Calculated properties

orthorhombic Li4Fe2Zr2O9 (Cmmm) | r2SCAN+U | largest atomic moment 3.94 μB | magnetisation 0.00 T | lead of parallel spins over the best other order -185 meV per magnetic atom
orthorhombic MnU2O6 (Immm) | r2SCAN+rVV10 | largest atomic moment 4.29 μB | magnetisation 0.00 T | lead of parallel spins over the best other order -3 meV per magnetic atom